Computed values

According to r2SCAN ΔSCF on r2SCAN+rVV10 geometries, an S atom (in CH3O3S; bonded to 3 O and C) of the adsorbed product of the step OH* + MeSO3H → O3SMe* + H2O on (0001) face of hexagonal-phase La2O3 after hydroxylation, with OH at an areal density of 10.0 nm⁻² (adsorption density 0.83 nm⁻²) (remark: its lab check passed, but had no case like this; one of several forms of this termination; the surface is metastable, as it has a lower form; the product may have lower forms; a little less sure, as it converged slowly) has a S 2p3/2 core-level binding energy (CLBE, from the surface's pre-adsorption vacuum level, aligned to one measured peak) of 172.56 eV.
According to r2SCAN+rVV10//rev-vdW-DF2, the elementary step SiH3CH2CHCH2* → SiH2CH2CHCH2* + H* on the Si-terminated (011) surface of IrSi (axes b < a < c) (remark: the same calculation in rev-vdW-DF2 missed its lab check; it probably has a faster way to split) has a transition-state energy relative to the gas-phase reactant of -1.28 eV.
According to CCSD(T)//PBE0-D3(BJ), the gas-phase reaction GaMe2(NHEt) → GaHMe2 + HN=CHMe (remark: not checked against measurements) has an enthalpy of activation at 298 K (one step) of 150.0 kJ mol⁻¹.
According to r2SCAN+rVV10, anatase TiO2 with 1 Ca for Ti and 1 O vacancy in 12 formula units (lowest arrangement found, stress-free, space group Cm) (remark: not checked against measurements) has a min(a, b, c) of 3.764 Å, a middle lattice parameter of 3.775 Å, a longest lattice parameter of 9.912 Å, a V_cell/Z of 35.21 Å³ and a maximum displacement from an ideal lattice site of 0.67 Å.
At the rev-vdW-DF2//r2SCAN+rVV10 level, the removal of one surface atom as TiCl4(g) on initially adsorbate-free anatase TiO2(101) with 3.4 × 10¹⁴ O atoms/cm² replaced, 2 Cl for each O (1.16 nm² supercell) (remark: not checked against measurements; an upper bound) shows a lowest removal energy found among the sites, with any ligands supplied by the surface of 2.47 eV.
According to HSE06, F_O–Mg_In in bixbyite indium oxide in Ia-3 (charge +1, spin 1/2, on the In site with 6 O at a mean 2.18 Å, about C1 symmetry, nucleus: In with 6 O at 2.12 to 2.29 Å, 2.29 Å from the atom with the most spin) (remark: the isotropic part lacks core polarization) has an isotropic part of the ¹¹⁵In hyperfine interaction of -53.2 MHz and a ¹¹⁵In dipolar hyperfine coupling T (A∥ = A_iso + 2T) of -2.32 MHz.
At the TASK on r2SCAN geometries level, heavily Si-doped ZnO (P6₃mc) at a doping level of 8.8×10²⁰ cm⁻³ (2.08% of Zn replaced) (periodic charge-neutral doping, pristine r2SCAN lattice constants, SOC not included) (remark: not checked against measurements) shows a Fermi level referenced to the CBM in the charged, jellium-compensated undoped cell with as many conduction electrons of 1.419 eV.
According to r2SCAN+rVV10, the reaction Si-O + H2O → Si-OH + H-O of one molecule with one Si-O bond in amorphous phosphosilicate with a 1:8 phosphorus-to-silicon atom ratio (represented by Si32P4O74) (reaction product at one 1.62 Å bond chosen for a low-energy saddle point, where the attacked Si had 4 O neighbours and the leaving O had 2 Si, its other bond lying at 132° to this one) (remark: the glass is a bond-switching model) has a leaving-group distance d(Si–O_lg) at the attacked Si of 2.64 Å, a d(Si–O) between the attacked atom and the O from the molecule of 1.63 Å, a distance between the O of the molecule and the transferred H of 1.94 Å and a separation between the departing oxygen and the hydrogen being transferred of 0.97 Å.
At the r2SCAN on r2SCAN+rVV10 geometries level, reacted SiH2Cl2 (split into SiH2 (on Mo) and 2 × Cl (on Mo)) on bare Mo(110) (coverage 0.89 per nm²) (remark: other products may be lower) shows a Φ_(surface+adsorbate) of 4.52 eV.
According to RPBE ΔSCF on r2SCAN+rVV10 geometries, a C atom (bonded to O and 2 C, and to Ru of the surface; C-O 1.42 Å, C-C 1.44 to 1.50 Å, C-surface Ru 2.11 Å) of intact adsorbed hexafluoroacetylacetone (enol) on bare Ru(0001) (coverage 0.99 per nm²) (remark: its lab check passed, but had no case like this) has a C 1s core-level binding energy relative to EF (calibrated against one experimental peak) of 285.83 eV.
According to PBEsol, disorder due to antisite defects in nickel monoaluminide in Pm-3m (S_LRO = 0.91, versus 1 for the ordered crystal and 0 for random site occupancy) has a calculated density of 6.02 g cm⁻³ and a relative volume difference from the pristine crystal with the same number of sites (uncertain by 0.5 percentage points or more) of 1.2 %.
At the r2SCAN+rVV10 level, a bilayer of GaSe-type In2SSe (S-In-In-Se from the bottom) on InSe in AbbA CaaC stacking (sites lettered from the bottom, anions in capitals, strained to a common lattice) (remark: not checked against measurements) shows a VBM energy at 0.15 of the way from Γ to K, with the vacuum level above the slab set to zero of -5.956 eV, a fraction of the VBM probability density in layer 1 from the bottom of 55 %, a fraction of the VBM probability density in layer 2 from the bottom of 45 %, a Γ-valley conduction band edge Ec relative to the vacuum level on the upper side of -4.395 eV, a layer-projected weight of the conduction band minimum (CBM) on layer 1 from the bottom of 25 % and a layer-projected weight of the conduction band minimum (CBM) on layer 2 from the bottom of 75 %.